Simulation summary

crystal, space group, system, theory, result
Cd3Cs2S4(001) surface, "Ibam, #72", -, r2SCAN+rVV10, ionization potential 3.1 eV
Tm2BaSe4, "Pnma, #62", -, r2SCAN+rVV10, energy of the cheapest swap of two unlike atoms 2.50 eV
Li5Ni8Cu3Bi8, R-3m, (0001) surface, r2SCAN meta-GGA, adsorption energy of whole H2 in r2SCAN -0.31 eV
Be3ZnO4, "I-42m, #121", -, r2SCAN+rVV10, elongation of the equilibrium shape 1; flatness of the equilibrium shape 1.08; share of the equilibrium shape on its main form of face 71 %; mean surface energy of the equilibrium shape 1.49 J/m²; formation energy of a 5 nm particle -2.502 eV per atom; sphericity of the equilibrium shape 0.90
Pd4Ni12B, "Cmcm, #63", -, r2SCAN meta-GGA, bulk modulus 196 GPa
PbSr3S4, "R-3m, #166", -, HSE06 hybrid DFT, calculated band gap 2.9 eV
YLa3O6, "R-3, #148", -, HSE06 hybrid DFT, calculated least direct gap 5.39 eV; density 5.75 g/cm³; energy above competing phases 1 meV/atom
IrW, "Pnma, #62", -, r2SCAN meta-GGA, magnetic moment 0.0 μB/atom
L21 AlTaCo2(211) surface, -, -, r2SCAN meta-GGA, surface energy 3.1 J/m2
Ba11Sb4Te5, "Cc, #9", -, r2SCAN+rVV10, calculated band gap 1.1 eV
Th6BeSr6F30, "R-3, #148", "neutral Th vacancy (V_Th), Th-rich", r2SCAN+rVV10, formation energy 3.8 eV
ordered Sn0.5Si0.5O2, "I41/amd, #141", -, r2SCAN+rVV10, magnetic moment 0.0 μB/atom